Q: What does HISS give for SrP (C2/m)?
A: The electronic DOS in a window of about ±0.4 eV centered on the Fermi energy is 0.353 states/eV per atom.

Q: What does LDA give for Ga3AlRu6W2 (I4mm)?
A: The electronic DOS in a window of about ±0.4 eV centered on the Fermi energy is 0.571 states/eV per atom.